With HSE06-D3(BJ)//r2SCAN+rVV10, we obtain for the reaction [C2H3O2]* + Ru(EtCp)(dmpd) → dmpd* + [C2H3O2]Ru(EtCp) (Ru(EtCp)(dmpd) = (2,4-dimethylpentadienyl)(ethylcyclopentadienyl)ruthenium) at a full inhibitor layer of acetic acid (bound by AcOH + OH* → C2H3O2* + H2O; 0.7 per nm²) on methylated amorphous SiO2 with 2.8 × 10¹⁴ Si-CH3/cm² and 1.4 × 10¹⁴ OH/cm² (SiOCH model) (A = 1.45 nm² per cell) (remark: not checked against measurements; a higher saddle may lie on the way; from a constrained structure, not a true saddle; one patch of a glass that a learned potential made; the slab may have a lower form) an apparent barrier (transition state vs. separated reactants) of 3.51 eV and a transition-state energy relative to the adsorbed state of 4.29 eV.